bcc Mo Σ9 (114)[11̄0] symmetrical tilt grain boundary containing Mn, solute in place of Mo, solute density per area 1.19 nm⁻² by r²SCAN + Landauer transport (remark: this method missed its lab check on pure metals' clean boundaries; what a magnetic solute adds depends strongly on the functional; the functionals differ on the solute's moment; may not be converged) → ΔRA relative to the clean boundary 0 fΩ m², Sharvin-corrected specific resistance 0.891 fΩ m², average probability of electron reflection 52.3 %, Landauer G/A 0.5868 ×10¹⁵ S/m²
calcium fluoride (Fm3̄m), (110) cleavage, CaF2 prototype, layer spacing at the cut 1.92 Å, each side ending in a mixed Ca/F plane by DFT-r2SCAN → broken-bond density 38.3 per nm², constrained (uniaxial-strain) modulus M normal to the plane 146 GPa
Ba₂Bi (I4/mmm), r2SCAN-optimized geometry by LAK + Boltzmann transport with a constant mean free path (remark: the same calculation in r2SCAN missed its lab check; without dispersion, so weakly bound layers or chains may lie too far apart; the mean Hall coefficient's sign depends on the scattering that is assumed; so anisotropic that a polycrystal's value can lie far from the mean) → low-field Hall coefficient R0 for H ∥ a at T = 295 K -20.5 ×10⁻¹⁰ m³/C, low-field ordinary Hall coeff. (295 K, B ∥ c, n-type negative) -3.02 ×10⁻¹⁰ m³/C, orientation-averaged normal Hall coefficient at 295 K (low field, negative for n-type conduction) -14.7 ×10⁻¹⁰ m³/C
the gas-phase reaction HfCpCl3 + cyclo[OSiH2OSiH2OSiH2OSiH2] → Hf(OSiH2OSiH2OSiH2OSiH2(cyclo[CHCHCHCHCH]))Cl3, second reactant: a molecular model of a siloxane ring of four Si; surface modeled: silica by PBE0-D3(BJ)//ωB97X-D3(BJ) (remark: not checked against measurements; the new group bends back onto the metal, which a surface may not allow) → reaction enthalpy ΔHr (298 K) 51.5 kJ/mol
amorphous SiBCN containing 8 atomic percent hydrogen (modeled as Si₂₈B₂₄N₅₄C₈H₁₀), reaction Si-C + HF → Si-F + H-C of one molecule with one Si-C bond, at one 1.77 Å bond picked for a low product, with the attacked Si bonded to 2 N and 1 C, and the leaving C to 1 B and 2 Si at angles of 110° and 117° to the bond by PBE0-D3(BJ) on r²SCAN+rVV10 geometries (remark: the glass is a bond-switching model; this glass's gap and easiest reactions may be those of defects) → calculated supercell bandgap at the Γ point prior to insertion of the molecule 4.09 eV
magnesium aluminate spinel, Ga on the Al site, Δμi = 0 for all elements, relative to the elemental phases by r²SCAN with HSE06 band edges (remark: not checked against measurements) → defect formation energy with EF halfway between the VBM and CBM 3.16 eV, preferred defect charge q with the electron chemical potential at mid-gap 0.00 e
amorphous WO₃ with 4.1 OH/nm² (model of the native oxide on W), reaction O-H* + MoO2Cl2 → O-MoO2Cl* + HCl at a full inhibitor layer of acetic acid (bound by AcOH + OH* → C2H3O2* + H2O; 3.4 per nm²), cell footprint 1.46 nm² by r²SCAN+rVV10 (remark: not checked against measurements; one patch of a glass that a learned potential made) → reaction energy to the adsorbed products, relative to the separated reactants 0.03 eV, ΔE, separated reactants → separated products 0.44 eV
Si₃₀C₁₀O₅₅H₃₀ supercell representing OSG (SiCOH) with 1 terminal methyl per 3 Si, reaction Si-CH3 + HCl → Si-Cl + CH4 of one molecule with one Si-CH3 bond, at one 1.84 Å bond picked for a low product, with the attacked Si bonded to 3 O and 1 C, and the leaving C to 3 H and 1 Si at angles of 111°, 111° and 111° to the bond, in the product by r²SCAN+rVV10 (remark: the glass is a bond-switching model) → net Bader charge of the silicon atom under attack 3.20 e, AIM charge on the chlorine atom from the reactant molecule -0.77 e
amorphous gallium zinc oxide with an atomic Ga:Zn ratio of 5:1, O atom (bonded to 2 Ga and 1 Zn; 3.11 Å from the defect) at an O vacancy (charge +2; the missing O was bonded to 3 Ga and 1 Zn; nearest metals Ga at 2.1 Å, Ga at 2.3 Å, Ga at 2.8 Å, Zn at 2.9 Å and Ga at 3.1 Å) by HSE06 on r²SCAN geometries (remark: such values missed their lab check; a learned potential made the glass; includes a lasting rearrangement of the glass; the sign means little, as η is near 1) → C_Q (e²qQ/h) of ¹⁷O -6.29 MHz
O interstitial in amorphous Ga₂O₃, at a site where it rests at charge 0 as a peroxide ion, with O bonded to Ga at 2.14 Å, Ga at 2.16 Å, and O bonded to Ga at 1.84 Å by DFT-HSE06 (remark: a learned potential made the glass; not checked against measurements, and a related check on crystals missed; the RPA puts such levels lower in energy; one site in one model) → charge-state transition level (0/-2) under the CBM 1.70 eV
the aqueous oxidation of the Si-Si bond of Si(OH)3-SiH3 (a cluster model of silicon) by H2O2, no further explicit waters, etchant at 1 mol/L, multistep oxidation by r²SCAN-D4/SMD//B3LYP-D4 (remark: this method missed its lab check; the change with temperature is unreliable) → log10 of the reaction rate per bond in 1/s from the Eyring equation at 80 °C with 1 M etchant -5.0
O vacancy near the nitrided SiO₂/4H-SiC interface (polar faces), d = 4.6 Å into a-SiO₂ from interface #1, 4H-SiC(0001) (Si face)/SiO₂ (nitrided), site CN = 2 (Si) by HISS (remark: one site in one model; one charge is only metastable; the same calculation in HSE06 missed its lab check) → Et − Ev (+1/0), 4H-SiC -0.12 eV, Et − Ev (0/-1), 4H-SiC 4.62 eV
amorphous In-Ga-Zn oxide (In:Ga:Zn = 1:1:4), O atom (bonded to 1 In and 2 Ga; 2.81 Å from the defect) at interstitial H (charge -1; as H on metal; nearest metals Zn at 1.6 Å, Zn at 1.7 Å, Zn at 2.9 Å, Ga at 3.2 Å and In at 3.5 Å) by DFT-r2SCAN (remark: not checked against measurements; a learned potential made the glass; usually not the lowest form at this charge; includes a lasting rearrangement of the glass; without the cell's charged background, about 0.2 eV higher per unit of positive charge; with the core hole its sign may differ) → initial-state oxygen 1s core-electron binding energy minus its mean value in the film without defects -0.01 eV, O 1s binding energy shift in the initial-state approximation, relative to the same atom without the defect 0.10 eV
wurtzite CoO(0001) with 5.7 bridging OH per nm² (a model of native cobalt oxide), reaction Hf(NEtMe)4 → Hf(NEtMe)3* + NEtMe* (with further changes of bonds; Hf(NEtMe)4 = tetrakis(ethylmethylamido)hafnium), cell footprint 1.40 nm² by r²SCAN+rVV10 (remark: this method missed its lab check on barriers; a higher saddle may lie on the way; includes a rearrangement of the surface) → Ea from the adsorbed state 0.97 eV
monoclinic hafnium oxide (P2₁/c), B at an interstitial site, total spin moment of 1 μB in the 0 charge state and 0 μB in the -1 charge state by DD-r²SCAN (remark: one charge is never the lowest (negative U); one vibration describes it poorly; the host also self-traps holes; such values missed their lab check) → emission bandwidth at 0 K for hole capture by a center of charge -1 0.42 eV
vanadium trialuminide (I4/mmm), (110) surface plane, outer planes as cut: Al2/AlV/Al2/AlV at depths of 0.0/1.3/2.7/4.0 Å, axes: 3.8 × 3.8 × 8.3 Å by rev-vdW-DF2 (remark: not checked against measurements) → γ_surf (at mid-range chemical potentials) 1.49 J m⁻², γ_surf (Al-poor limit) 1.62 J m⁻², γ_surf (Al-rich limit) 1.36 J m⁻²
reaction GaHBr(g) + e⁻ → GaH⁺(g) + Br⁻(g) + e⁻ by B2GP-PLYP-D3(BJ)//ωB97X-D3(BJ) (remark: not checked against measurements) → reaction threshold energy from thermochemistry at 0 K 7.52 eV
nitrogen substituting for oxygen in amorphous indium zinc oxide with In:Zn = 2:1, O site, originally CN = 3 with r(O–In) = 2.09, 2.09, 2.12 Å, EC − EF = 0, w.r.t. ½N₂ and ½O₂ by DFT-r2SCAN (remark: a learned potential made the glass; not checked against measurements, and a related check on crystals missed; one site in one model) → defect formation energy, q = +1 4.48 eV
amorphous Al2O3 on amorphous SiO2, Si atom (bonded to 4 O at 1.58 to 1.81 Å; 2.8 Å from the defect's centre; 0.4 Å into the amorphous SiO2 from the interface) at an O vacancy (charge +2; 1.7 Å into the amorphous SiO2 from the interface) in a stack by HSE06 ΔSCF (remark: atoms' shifts narrowly missed their lab check; one small model of the interface; atoms move off their sites; not converged with the cell's size; the frozen core made Si's shifts 12% too large in test molecules) → silicon 2p binding energy minus its average over the interior of the amorphous SiO₂ lacking the defect 1.09 eV
yttrium tetraboride (P4/mbm), r2SCAN-optimized geometry by r²SCAN + spin-orbit coupling + Boltzmann transport with a constant mean free path (remark: the same calculation in r2SCAN missed its lab check; so anisotropic that a polycrystal's value can lie far from the mean) → low-field Hall coefficient R0 for H ∥ a at T = 295 K -1.06 ×10⁻¹⁰ m³/C, low-field ordinary Hall coeff. (295 K, B ∥ c, n-type negative) -16.6 ×10⁻¹⁰ m³/C, orientation-averaged normal Hall coefficient at 295 K (low field, negative for n-type conduction) -6.24 ×10⁻¹⁰ m³/C
amorphous indium gallium oxide with an atomic In:Ga ratio of 3:1, In atom (bonded to 6 O; 2.51 Å from the defect) at interstitial H (charge +1; as a hydroxyl; nearest metals In at 2.5 Å, In at 2.7 Å, In at 2.7 Å, In at 2.9 Å and In at 3.2 Å) by DFT-r2SCAN (remark: such values missed their lab check, which had only other elements; a learned potential made the glass) → indium-115 quadrupolar coupling C_Q 147 MHz, electric field gradient asymmetry parameter 0.78
the reaction Ni(Cp)* → Ni* + (Cp)* on Al/Ni-terminated NiAl(110) precovered with 12.8 Al per nm², 0.94 nm² cell by rev-vdW-DF2 (remark: this method missed its lab check on clean surfaces' barriers; the surface itself rearranges; the barrier may be too high, as the path starts above the reactants' lowest state; the saddle is mainly another motion than the bond's breaking) → reverse activation barrier from the separately adsorbed products 1.14 eV
non-resonant production of the fragment ion pair Ni⁻ + N₂⁺ by electron impact on gaseous Ni(N₂) by CCSD(T)//ωB97X-D3(BJ) (remark: not checked against measurements; some of this molecule's thresholds have a large triples correction) → reaction threshold energy from thermochemistry at 0 K 15.30 eV
polar o-ZrO₂ with 6.25% of the cations replaced by La and 1.56% of the O sites left vacant as compensation, (001) film with εxx = εyy = -2% in the film plane, one quasirandom Zr₃₀La₂O₆₃ supercell, monodomain, index 1 for the long axis, index 3 for the polarization direction relative to fluorite by r²SCAN+rVV10 (remark: functionals disagree widely) → e33 (clamped-ion) 0.64 C/m², e33, ionic part -1.55 C/m²